Calculated properties

Sb substituting for W (site 2 of 2) in W3MoTe8 (P-6m2) (1 in 9) was studied in rev-vdW-DF2, where its computed highest occupied to lowest unoccupied eigenvalue gap equals 0.000 eV.
SiGe (P-3m1, #164) was studied in DFT (LDA), where its computed highest occupied to lowest unoccupied eigenvalue gap equals 0.102 eV.
Aluminum on the tin site (next to 3 Ge and 1 Si) in Sn₃Ge₅Si₄ (P3m1, #156) (11.1% Al substitution) was studied in DFT (LDA), where its computed highest occupied to lowest unoccupied eigenvalue gap equals 0.000 eV.
A neutral vacant cadmium site (next to 3 S and 3 Se) in Sn₂Cd₂SSe₃ (R3m, #160) (32-atom supercell) was studied in RPBE, where its computed highest occupied to lowest unoccupied eigenvalue gap equals 0.000 eV.
In2BSbAs2 (Cm) was studied in DFT (PBE), where its computed highest occupied to lowest unoccupied eigenvalue gap equals 0.120 eV.
A neutral Si-on-Ge antisite (site 2 of 5) in SnSi4Ge5 (Imm2) (30-atom cell) was studied in GFN1-xTB (tight binding), where its computed highest occupied to lowest unoccupied eigenvalue gap equals 0.022 eV.
Sr4HgCdGe2 (R-3m) was studied in DFT (PBE), where its computed highest occupied to lowest unoccupied eigenvalue gap equals 0.000 eV.
LiSbSe2 (P21/m) was studied in DFT (PBEsol), where its computed highest occupied to lowest unoccupied eigenvalue gap equals 0.047 eV.
Within DFT (r2SCAN), the neutral silicon self-interstitial in SnSiC₂ (P6₃mc, #186) (32-atom supercell) is found to have a computed highest occupied to lowest unoccupied eigenvalue gap of 0.000 eV.
A neutral aluminum-on-phosphorus antisite defect in Al₂NP (P3m1, #156) (36-atom supercell) was studied in PBE+D3, where its computed highest occupied to lowest unoccupied eigenvalue gap equals 0.000 eV.
Within DFT (LDA), antimony on the molybdenum site in MoWS₄ (P-6m2, #187) (1-in-4 doping, with -3% equibiaxial strain parallel to (0001)) is found to have a computed highest occupied to lowest unoccupied eigenvalue gap of 0.000 eV.
Within optB88-vdW, the neutral germanium self-interstitial in SnGe₇SSe₇ (Pm, #6) (32-atom supercell) is found to have a computed highest occupied to lowest unoccupied eigenvalue gap of 0.000 eV.
A neutral silicon-on-germanium antisite defect (next to 2 Ge and 2 Si) in SnSiGe₂ (Pmm2, #25) (32-atom supercell) was studied in HSEsol, where its computed highest occupied to lowest unoccupied eigenvalue gap equals 0.044 eV.
Tin on the aluminum site (site 3 of 3) in Al₃Ga₅Se₈ (P3m1, #156) (site fraction 1/9) was studied in DFT (LDA), where its computed highest occupied to lowest unoccupied eigenvalue gap equals 0.000 eV.
A neutral vacant antimony site (next to 1 Ga and 3 In) in GaInPSb (R3m, #160) (32-atom supercell) was studied in HSE06+D3(BJ) (remark: doubtful: the moment doesn't fit the electron count, so bands are partly filled on this k-mesh), where its computed highest occupied to lowest unoccupied eigenvalue gap equals 0.000 eV, its net magnetic moment of the simulation cell (spin only) equals 0.754 μ_B and its largest single-site spin moment (m_max) equals 0.051 μ_B.
Zr₂SeTe₃ (P3m1, #156) (biaxially strained by -0.5% in the (0001) plane) was studied in DFT (LDA), where its computed highest occupied to lowest unoccupied eigenvalue gap equals 0.000 eV.
Within hybrid DFT (HSE06), NaCoF4 (Cmmm) is found to have a computed highest occupied to lowest unoccupied eigenvalue gap of 4.108 eV and a largest single-site spin moment (m_max) of 3.296 μ_B.
Within DFT (PBEsol), In₆PAs₅ (Pm, #6) is found to have a computed highest occupied to lowest unoccupied eigenvalue gap of 0.000 eV.
Al₈P₃As₂Sb₃ (P3m1, #156) was studied in DFT (PBE), where its computed highest occupied to lowest unoccupied eigenvalue gap equals 0.093 eV.
Cd₂SSe (R-3m, #166) was studied in PBE+D3(BJ), where its computed highest occupied to lowest unoccupied eigenvalue gap equals 0.000 eV.
La substituting for Y (10-fold site) in Y4As2S3 (P-6m2) (1 in 12) was studied in DFT (PBE) (remark: doubtful: the k-points may have missed a band edge, or a crossing of bands), where its computed highest occupied to lowest unoccupied eigenvalue gap equals 0.132 eV.
Tin on the antimony site (site 4 of 4) in Al₃Ga₃As₂Sb₄ (Cm, #8) (12.5% Sn substitution) was studied in PBE+D3(BJ), where its computed highest occupied to lowest unoccupied eigenvalue gap equals 0.000 eV.
Boron on the carbon site in PdNa₂C₂ (P-3m1, #164) (site fraction 1/12) was studied in r2SCANh, where its computed highest occupied to lowest unoccupied eigenvalue gap equals 0.000 eV.
Within DFT (PBE), a neutral aluminum-on-gallium antisite defect (next to 4 As) in Al₂Ga₂As₃Sb (R3m, #160) (32-atom supercell) is found to have a computed highest occupied to lowest unoccupied eigenvalue gap of 0.000 eV.